DFT results

At the DD-RSH-CAM level, Pd substituting for Al (4-fold site) in Ca2Al2O5 in Ima2 (1 in 8) shows a calculated HOMO-LUMO gap of 3.654 eV, a M_tot per cell of 1 Bohr magnetons and a largest single-site spin moment (m_max) of 0.582 Bohr magnetons. According to vdW-DF3-opt1, Nb2Te in P4/nmm (remark: doubtful: it includes the strain energy of another functional's geometry) has a heat of formation of -0.27 eV/atom. At the r2SCAN+rVV10 level, 1T-PtSe2 in P-3m1 shows a calculated energy band gap of 0.00 eV. When PtSe2 (1T, P-3m1) is measured, the band gap is 0.62 eV (film, bilayer, scanning tunneling spectroscopy). At the DFT (PBEsol) level, Al4ScY3 in P4/mmm shows a density of states N(E) averaged over approximately E_F ± 0.2 eV of 0.367 states/eV per atom, a G_Hill of 40.50 GPa, a VRH-averaged elastic modulus E of 101.8 GPa, an elastic constant C11 of 90.05 GPa, an elastic constant C12 of 59.05 GPa and an elastic constant C13 of 59.35 GPa. At the BEEF-vdW level, a sheet of ZrReS4 in C2/m (3 layers) shows a work function Φ of 6.04 eV. According to HSE06 hybrid DFT, IrSc2Lu4O12 in P1 has an average distance from Lu to its 6 nearest neighbors of 2.238 Å. According to r2SCAN+SOC, Ta3TiMg3N8 in R-3m has a density of states N(E) averaged over approximately E_F ± 0.4 eV of 0.169 states/eV per atom. At the PBEsol+SOC level, Pt2Co in Cmcm shows a density of states N(E) averaged over approximately E_F ± 0.2 eV of 1.063 states/eV per atom, a largest single-site spin moment (m_max) of 1.863 Bohr magnetons and a maximum absolute site-resolved orbital moment m_orb of 0.066 Bohr magnetons. At the HSE06 hybrid DFT level, S substituting for Te (next to 3 Sc) in SrSc2Te4 in P21/m (1 in 16) shows a calculated largest gap near E_F of 0.830 eV and a calculated HOMO-LUMO gap of 0.830 eV. At the r2SCAN-L level, SnNiNb in F-43m shows a density of states N(E) averaged over approximately E_F ± 0.2 eV of 1.271 states/eV per atom and a mean Fermi velocity ⟨v_F⟩ of 2.193 10⁵ m/s. According to HSE06 hybrid DFT, the (0 0 1) face of Ga4Ag2Sc3 in C2/m (film 7.3 angstroms in thickness) (remark: doubtful: it includes the strain energy of another functional's geometry) has a surface energy σ of 1.17 J/m². According to DFT (PBEsol), a neutral Zn vacancy (4-fold site) in Ba2MgAu4Zn3 in P-4m2 (30-atom cell) has a density of states N(E) averaged over approximately E_F ± 0.4 eV of 0.484 states/eV per atom.